Formula; Case; Method; Remark; Desorption energy of the etch product [eV]
HfF4(100) slab with one more HfF4 unit; reaction Hf(CO)* + 4 F* → HfF4(CO)(g) at the added Hf atom (originally bonded to 6 F), cell area 1.52 nm²; HSE06-D3(BJ)//r2SCAN+rVV10; not checked against measurements; 1.90